Computed values

a-InGaZnO4 containing one V_O (cooling rate = 3 K/ps), 168-atom sample no. 1, Fermi level at the conduction band minimum, against ½O2
functional: DD-PBE0
remark: a learned potential made the glass; not checked against measurements
formation energy at the most stable site (charge 0): 2.71 eV

Si–O bond cleavage in the silicon oxynitride cluster model SiF3-OSi(NH2)3 by F⁻ in aqueous solution, 3 further explicit waters, etchant at 1 mol/L, associative path
functional: r2SCAN-D4/SMD//B3LYP-D4
remark: this method missed its lab check
Gibbs energy of the fourth transition state relative to the separated reactants (Si-O breaks, 25 °C): 9.2 kJ/mol
Gibbs energy of the product complex relative to the separated reactants (25 °C): -25.0 kJ/mol

the reaction Ta(NH3)F* → Ta(NH2)(HF)* on N-terminated ε-TaN(10-11)
functional: rev-vdW-DF2
remark: this method missed its lab check
activation barrier from the adsorbed reactant: 2.08 eV

4H-SiC(0001) covered with H, reaction CH4(g) + H* → CH3* + H2(g) (exchange with a surface group; the two bonds swap partners) at a surface Si atom, 0.98 nm² cell
functional: transition-state theory on ωB97M-V//r2SCAN+rVV10
remark: not checked against measurements
log10 of the rate of crossing the barrier in s⁻¹ (from the gas at 1 Torr, per free site, 1100 °C): -9.3
log10 of the rate of crossing the barrier in s⁻¹ (from the gas at 1 Torr, per free site, 1350 °C): -7.3
log10 of the rate of crossing the barrier in s⁻¹ (from the gas at 1 Torr, per free site, 1600 °C): -5.7

Sn at the Cu(111)/C-terminated 3C-SiC(-1-1-1) coincidence interface, substituting on the most compressed Cu site, one solute atom per 0.72 nm², matched at 13:9 surface cells, rotated by 13.9°, SiC strained by -1.4% and -1.4%
functional: r2SCAN
remark: not checked against measurements; an idealized interface, with no sites tried inside the SiC
segregation energy from a substitutional site in bulk Cu (negative if bound): -0.30 eV

amorphous indium gallium zinc oxide with an atomic ratio of In:Ga:Zn = 2:3:1, H atom (neighbours Ga at 1.61 Å (which has 3 O), In at 2.08 Å (5 O); nearest O at 2.65 and 2.67 Å) at an O vacancy holding one H (charge 0; as H on metal; the missing O was bonded to 2 In, 1 Ga and 1 Zn; nearest metals In at 1.9 Å, In at 2.0 Å, In at 2.6 Å, In at 2.8 Å and Ga at 3.4 Å)
functional: HSE06 on r2SCAN geometries
remark: not checked against measurements; a learned potential made the glass; this form is never the stable one in HSE06
isotropic ¹H hyperfine coupling: 8.6 MHz
principal ¹H hyperfine value (smallest in size): 7.1 MHz
principal ¹H hyperfine value (middle in size): 7.6 MHz
principal ¹H hyperfine value (largest in size): 11.0 MHz

gas-phase reaction YCp3 → YCp2 + Cp
functional: a collision-limit estimate on PBE0-D3(BJ)
remark: not checked against measurements
log10 of an upper bound on the high-pressure rate constant in s⁻¹ (200 °C): -21.3
log10 of an upper bound on the high-pressure rate constant in s⁻¹ (300 °C): -13.9
log10 of an upper bound on the high-pressure rate constant in s⁻¹ (400 °C): -8.7

interface between N-terminated rocksalt TiN(111) and fcc Cu(111), listed from the bottom up, matched at 9:13 surface cells, strained by up to 0.8%, each crystal's close-packed rows turned from the last one's by 14°
functional: r2SCAN + Landauer transport
remark: this method missed its lab check on sharp joins of pure metals; an idealized interface
specific resistance: 1.73 fΩ m²
mean electron reflection probability (incident from the lower TiN): 70.4 %
mean electron reflection probability (incident from the upper Cu): 64.9 %
Landauer conductance per area: 0.3915 ×10¹⁵ S/m²

Si(111) surface with each topmost Si atom bonded to one H atom, etch step (*Si)SiH3 + H(g) → *Si• + SiH4(g) (H• breaking the last Si-Si back bond), 1.15 nm² cell
functional: RPBE//r2SCAN+rVV10
remark: r2SCAN+rVV10 missed its lab check on barriers; no saddle was found; semilocal DFT tends to lower or remove radicals' barriers
overall barrier (largest rise from any state to a later one, desorption included): 0.00 eV

amorphous Ga2O3, O atom (bonded to 3 Ga; 3.32 Å from the defect) at interstitial H (charge -1; as a hydroxyl; nearest metals Ga at 2.4 Å, Ga at 2.7 Å, Ga at 3.6 Å, Ga at 3.7 Å and Ga at 3.7 Å)
functional: LAK on r2SCAN geometries
remark: such values missed their lab check; a learned potential made the glass; metals trap two of the electrons, and in HSE06 such forms are almost never as stable as charge +1
quadrupole coupling C_Q of ¹⁷O: 5.08 MHz

Zr(CH3NCH2)(N(CH3)2)2Cp adsorbed on Si-terminated ZrSi2(021) (axes c < a < b)
functional: rev-vdW-DF2
shortest bond from adsorbate Zr to surface Si: 2.96 Å
shortest bond from adsorbate Zr to surface Zr: 3.34 Å
shortest bond from adsorbate C to surface Si: 1.95 Å
shortest bond from adsorbate N to surface Zr: 2.47 Å
shortest bond from adsorbate N to surface Si: 1.95 Å
longest Zr-N bond length within the adsorbate: 2.32 Å

He + Cu system (two neutral atoms in free space), lowest electronic state found, spin-unrestricted
functional: scalar-relativistic r2SCAN
expectation value of S² (0.25 Å apart): 0.76
expectation value of S² (0.3 Å apart): 0.75
expectation value of S² (0.35 Å apart): 0.75
expectation value of S² (0.4 Å apart): 0.75
expectation value of S² (0.45 Å apart): 0.75
expectation value of S² (0.5 Å apart): 0.75

first-order saddle point on the gas-phase protolysis pathway from HfCl4 + N2H4 to Hf(NH2NH)Cl3 + HCl, singlet path
functional: ωB97X-D3(BJ)
Hf-Cl distance (breaking bond): 3.49 Å
Hf-Cl Mayer bond order (breaking bond): 0.12
H-N distance (breaking bond): 1.84 Å
H-N Mayer bond order (breaking bond): 0.08
Hf-N distance (forming bond): 2.06 Å
Hf-N Mayer bond order (forming bond): 1.27

AlMe2Cl adsorbed on hydroxylated monoclinic HfO2(-111), with 2.3 terminal OH and 2.3 bridging OH per nm², coverage 0.76 per nm², intact
functional: HSE06-D3//r2SCAN+rVV10
remark: not checked against measurements; counts from the monomer, though the vapour can be largely dimers
adsorption energy (negative if bound): -2.59 eV

gas-phase fragmentation of Ru(C6H6) into atomic ruthenium and C6H6
functional: ωB97M-V//ωB97X-D3(BJ)
remark: not checked against measurements; an atom's spin-orbit lowering may be too small
bond dissociation energy at 0 K: 1.91 eV

a-Ga-Zn-O (cation ratio Ga:Zn = 1:2), Ga atom (bonded to 4 O; 2.96 Å from the defect) at an O vacancy (charge +2; the missing O was bonded to 2 Ga and 2 Zn; nearest metals Ga at 2.1 Å, Zn at 2.4 Å, Zn at 2.8 Å, Ga at 3.0 Å and Zn at 3.4 Å)
functional: HSE06 on r2SCAN geometries
remark: such values missed their lab check; a learned potential made the glass; includes a lasting rearrangement of the glass; the sign means little, as η is near 1
quadrupole coupling C_Q of ⁷¹Ga: -33.5 MHz